| crystal | space group | case | method | calculated E<sub>g</sub> [eV] | measured |
|---|---|---|---|---|---|
| VNbSc<sub>2</sub>O<sub>7</sub> | Cm, no. 8 | - | vdW-DF-cx | 0.50 | - |
| Al<sub>2</sub>GaBAs<sub>4</sub> | P3m1, no. 156 | - | HSE06 | 0.75 | - |
| HgAg<sub>2</sub>GeSe<sub>2</sub>Te<sub>2</sub> | Fmm2, no. 42 | - | HSE06 | 0.37 | - |
| Zn<sub>2</sub>SiO<sub>4</sub>-II | - | - | PBEsol | 2.75 | Zn2SiO4 (willemite, R-3): band gap = 5.4 eV |
| Zr2Ti3VO2 | Imm2 | -2.4% uniaxial strain along [010] | HSE12s | 0.00 | - |
| Mo<sub>5</sub>Cu | Cmmm, no. 65 | - | r2SCAN+SOC | 0.00 | - |
| HgNa<sub>2</sub>SiS<sub>4</sub> | I-42m, no. 121 | uniaxial [110] strain of -1.5% | HISS | 2.91 | - |
| Sn<sub>2</sub>ZrS<sub>3</sub>Se<sub>3</sub> | P3m1, no. 156 | -0.5% (0001) biaxial strain | HSE06+D3(BJ) | 0.97 | - |
| Sn<sub>3</sub>S<sub>2</sub>Se | P4/mmm, no. 123 | - | HSE06 | 0.00 | - |
| NbGaPb<sub>2</sub>O<sub>6</sub> | P4/mmm, no. 123 | - | PBEsol | 1.13 | - |
| Ca3SnS4 | Pmmm | on the lattice of Ca3GeS4 | rev-vdW-DF2 | 0.19 | - |
| Cd<sub>2</sub>AsI | I-42d, no. 122 | - | PBEsol+D3 | 0.83 | - |
| Ge2BiGaTe5 | Cm | on the lattice of Ge2BiSbTe5 | HSE06 | 0.68 | - |
| C2H2O4 | P21/c | at 4 GPa | PBEsol+D3 | 3.09 | - |
| Tl<sub>2</sub>VF<sub>4</sub> | I4/mmm, no. 139 | +1.6% (001) biaxial strain | PBEsol | 0.00 | - |
| Ag2ZrP2 | P-3m1 | - | r2SCAN | 0.00 | - |